## KZr2V3O12 in R-3c, #167, Cu interstitial
DFT-r2SCAN results
binding energy of one added Cu atom: -1.75 eV
volume that one added Cu atom takes up: -7.0 Å³
change of the cell's net moment with one Cu atom added: 1 μB

## Ir4Ga in I4/mmm, #139
DFT-PBEsol results
volume: 14.0 Å³ per atom

## SrPdBN in P4/nmm, #129
DFT-r2SCAN results
net moment: 0.00 μB per atom

## IrSi in P2_13, #198, (110) facet
DFT-r2SCAN results
surface energy: 1.61 J/m²

## CaYGe3 in Pmmn, (001) surface
DFT-r2SCAN results
work function: 2.23 eV

## RbSc22C17 in P-1, #2
DFT-r2SCAN results
volume: 15.7 Å³ per atom

## Cu3In5Sb2S6 in I-43m, #217
DFT-HSE06 results
calculated least direct gap: 0.97 eV
calculated band gap with spin-orbit coupling: 0.92 eV

## CaZrN2 in R-3m, #166
DFT-r2SCAN results
shear modulus: 133 GPa
Young's modulus: 319 GPa

## CsRbPbS3 in P-1, (-111) surface
DFT-r2SCAN results
surface energy: 0.14 J/m²

## Mo2Ni3Si Laves phase
DFT-r2SCAN results
remark: the magnetic order is undecided
net moment: 0.24 μB per atom

## half-Heusler NbFeSb
the study of doping limits (r2SCAN, against HSE06's band edges) results
p-type doping limit above the valence-band top: -0.14 eV
n-type doping limit below the conduction-band bottom: -0.09 eV

## Ag2CdGeS4 in Pc
DFT-r2SCAN results
net moment: 0.00 μB per atom

## NaLi5Ni6Sn6 in P2_1/m, #11, (001) facet, spin polarisation off
DFT-r2SCAN results
surface energy: 0.69 J/m²

## La3Ga3Al2HfO14 in P321, #150
DFT-r2SCAN results
bulk modulus: 137 GPa

## CuVO2 in C2/m, #12
r2SCAN+U results
volume: 11.3 Å³ per atom

## Ba2ZnNiO5 in P-62m, #189
r2SCAN+U results
shear modulus: 47 GPa
Young's modulus: 119 GPa